Computed values

HSE06+D3(BJ)//r2SCAN+rVV10 predicts that a 6-atom Pt cluster on bare α-Al2O3(0001) (lowest form found, unreacted with the surface) (remark: the same calculation in r2SCAN+rVV10 missed its lab check; the flat form may be barely stable, or a saddle; the flat form isn't level) has an E_b = [n E_adatom/slab − E_cluster/slab − (n − 1) E_slab]/n of 1.72 eV, an E_b/n relative to isolated gas-phase atoms (positive = bound) of 3.96 eV and an energy cost of dividing into two surface-bound clusters with 4 and 2 atoms of 2.87 eV.

r2SCAN+rVV10 gives Pt3/H-Si(111), with one H on every top Si atom (most stable structure found, including reactions with the surface) (remark: this method missed its lab check; it reacts with the surface, and a lower structure may well be missing) an E_b = [n E_adatom/slab − E_cluster/slab − (n − 1) E_slab]/n of 0.51 eV, a formation energy per atom relative to the bulk metal of 0.96 eV and an E_b/n relative to isolated gas-phase atoms (positive = bound) of 5.15 eV.

PBEsol gives a 4-atom Ag cluster on Ru(0001), with a full layer of H in fcc hollows (putative global minimum, unreacted with the surface) (remark: the same calculation in r2SCAN+rVV10 missed its lab check) an E_b = [n E_adatom/slab − E_cluster/slab − (n − 1) E_slab]/n of 0.40 eV, a binding energy of one atom to the rest of the adsorbed cluster, relative to an isolated adatom (positive if bound) of 0.64 eV, a formation energy per atom relative to the bulk metal of 0.72 eV, an E_b/n relative to isolated gas-phase atoms (positive = bound) of 2.37 eV and an energy cost of dividing into two surface-bound clusters with 2 and 2 atoms of 1.09 eV.

PBEsol predicts that Ag_5 on single-layer MoS2 (putative global minimum, unreacted with the surface) (remark: the same calculation in r2SCAN+rVV10 missed its lab check) has an E_b = [n E_adatom/slab − E_cluster/slab − (n − 1) E_slab]/n of 0.95 eV, a binding energy of one atom to the rest of the adsorbed cluster, relative to an isolated adatom (positive if bound) of 1.27 eV, a formation energy per atom relative to the bulk metal of 1.31 eV, an E_b/n relative to isolated gas-phase atoms (positive = bound) of 1.78 eV and an energy cost of dividing into two surface-bound clusters with 3 and 2 atoms of 1.49 eV.

r2SCAN+rVV10 gives a 6-atom Ag cluster on monolayer WSe2 (lowest form found, unreacted with the surface) (remark: this method missed its lab check) an E_b = [n E_adatom/slab − E_cluster/slab − (n − 1) E_slab]/n of 1.21 eV, a formation energy per atom relative to the bulk metal of 1.25 eV, an E_b/n relative to isolated gas-phase atoms (positive = bound) of 1.92 eV, an energy cost of dividing into two surface-bound clusters with 4 and 2 atoms of 2.33 eV and an energy cost of dividing into two surface-bound clusters with 3 and 3 atoms of 2.71 eV.

r2SCAN+rVV10 gives Ni_4 cluster adsorbed on Mo(110) (putative global minimum, unreacted with the surface) (remark: this method missed its lab check) an E_b = [n E_adatom/slab − E_cluster/slab − (n − 1) E_slab]/n of 0.25 eV, a binding energy of one atom to the rest of the adsorbed cluster, relative to an isolated adatom (positive if bound) of 0.35 eV, a formation energy per atom relative to the bulk metal of 0.12 eV, an E_b/n relative to isolated gas-phase atoms (positive = bound) of 4.73 eV and an energy cost of dividing into two surface-bound clusters with 2 and 2 atoms of 0.42 eV.

HSE06+D3(BJ)//r2SCAN+rVV10 predicts that a 4-atom Rh cluster on monolayer h-BN (lowest form found, unreacted with the surface) (remark: the same calculation in r2SCAN+rVV10 missed its lab check) has an E_b = [n E_adatom/slab − E_cluster/slab − (n − 1) E_slab]/n of 1.41 eV, an E_b/n relative to isolated gas-phase atoms (positive = bound) of 2.30 eV and an energy cost of dividing into two surface-bound clusters with 2 and 2 atoms of 3.19 eV.

r2SCAN+rVV10 predicts that a 6-atom Cu cluster on bare GaAs(110) (lowest form found, unreacted with the surface) (remark: this method missed its lab check; an atom lies within the surface; a larger cell may hold a lower, longer shape; rests on an intact structure that is metastable against reacting with the surface) has an E_b = [n E_adatom/slab − E_cluster/slab − (n − 1) E_slab]/n of 0.70 eV, a formation energy per atom relative to the bulk metal of 0.96 eV, an E_b/n relative to isolated gas-phase atoms (positive = bound) of 3.17 eV, an energy cost of dividing into two surface-bound clusters with 4 and 2 atoms of 0.35 eV and an energy cost of dividing into two surface-bound clusters with 3 and 3 atoms of 1.21 eV.

PBEsol predicts that Re_5 cluster on graphene (putative global minimum, unreacted with the surface) (remark: the same calculation in r2SCAN+rVV10 missed its lab check) has an E_b = [n E_adatom/slab − E_cluster/slab − (n − 1) E_slab]/n of 4.83 eV, a binding energy of one atom to the rest of the adsorbed cluster, relative to an isolated adatom (positive if bound) of 6.26 eV, a formation energy per atom relative to the bulk metal of 3.87 eV, an E_b/n relative to isolated gas-phase atoms (positive = bound) of 4.92 eV and an energy cost of dividing into two surface-bound clusters with 3 and 2 atoms of 5.82 eV.

r2SCAN+rVV10 predicts that tungsten cluster (n = 4) on a bare TiN(111) substrate with an titanium-terminated surface (putative global minimum, unreacted with the surface) (remark: this method missed its lab check; the program warned about an electronic state; the slab's magnetism may be an artefact) has an E_b = [n E_adatom/slab − E_cluster/slab − (n − 1) E_slab]/n of 1.29 eV, a binding energy of one atom to the rest of the adsorbed cluster, relative to an isolated adatom (positive if bound) of 1.95 eV, a formation energy per atom relative to the bulk metal of 1.66 eV, an E_b/n relative to isolated gas-phase atoms (positive = bound) of 6.69 eV and an energy cost of dividing into two surface-bound clusters with 2 and 2 atoms of 1.90 eV.

r2SCAN+rVV10 predicts that Ag_6 on the α-cristobalite SiO2(101) surface, surface F concentration 4.9 nm⁻² (putative global minimum, unreacted with the surface) (remark: this method missed its lab check) has an E_b = [n E_adatom/slab − E_cluster/slab − (n − 1) E_slab]/n of 1.47 eV, a formation energy per atom relative to the bulk metal of 1.46 eV, an E_b/n relative to isolated gas-phase atoms (positive = bound) of 1.71 eV, an energy cost of dividing into two surface-bound clusters with 4 and 2 atoms of 2.22 eV and an energy cost of dividing into two surface-bound clusters with 3 and 3 atoms of 3.32 eV.

r2SCAN+rVV10 gives a 4-atom W cluster on bare WC(0001), ending in W (putative global minimum, unreacted with the surface) (remark: this method missed its lab check) an E_b = [n E_adatom/slab − E_cluster/slab − (n − 1) E_slab]/n of 0.71 eV, a binding energy of one atom to the rest of the adsorbed cluster, relative to an isolated adatom (positive if bound) of 1.68 eV, a formation energy per atom relative to the bulk metal of 1.51 eV, an E_b/n relative to isolated gas-phase atoms (positive = bound) of 6.84 eV and an energy cost of dividing into two surface-bound clusters with 2 and 2 atoms of 2.04 eV.

PBEsol gives Au_5 cluster adsorbed on Cu(100) (putative global minimum, unreacted with the surface) (remark: the same calculation in r2SCAN+rVV10 missed its lab check; a larger cell may hold a lower, longer shape) an E_b = [n E_adatom/slab − E_cluster/slab − (n − 1) E_slab]/n of 0.16 eV, a binding energy of one atom to the rest of the adsorbed cluster, relative to an isolated adatom (positive if bound) of 0.25 eV, a formation energy per atom relative to the bulk metal of -0.07 eV, an E_b/n relative to isolated gas-phase atoms (positive = bound) of 3.81 eV and an energy cost of dividing into two surface-bound clusters with 3 and 2 atoms of 0.15 eV.

HSE06+D3(BJ)//r2SCAN+rVV10 gives Sb_4 on single-layer WS2 (putative global minimum, unreacted with the surface) (remark: the same calculation in r2SCAN+rVV10 missed its lab check) an E_b = [n E_adatom/slab − E_cluster/slab − (n − 1) E_slab]/n of 2.12 eV, an E_b/n relative to isolated gas-phase atoms (positive = bound) of 2.57 eV and an energy cost of dividing into two surface-bound clusters with 2 and 2 atoms of 3.29 eV.

PBEsol predicts that Mo_3 cluster adsorbed on Rh(111) (putative global minimum, unreacted with the surface) (remark: the same calculation in r2SCAN+rVV10 missed its lab check) has an E_b = [n E_adatom/slab − E_cluster/slab − (n − 1) E_slab]/n of 0.36 eV, a binding energy of one atom to the rest of the adsorbed cluster, relative to an isolated adatom (positive if bound) of 1.05 eV, a formation energy per atom relative to the bulk metal of 1.10 eV and an E_b/n relative to isolated gas-phase atoms (positive = bound) of 6.02 eV.

r2SCAN+rVV10 gives a 2-atom Sn cluster on Ta(110) (lowest form found, unreacted with the surface) (remark: this method missed its lab check) an E_b = [n E_adatom/slab − E_cluster/slab − (n − 1) E_slab]/n of 0.16 eV, a binding energy of one atom to the rest of the adsorbed cluster, relative to an isolated adatom (positive if bound) of 0.33 eV and an E_b/n relative to isolated gas-phase atoms (positive = bound) of 4.50 eV.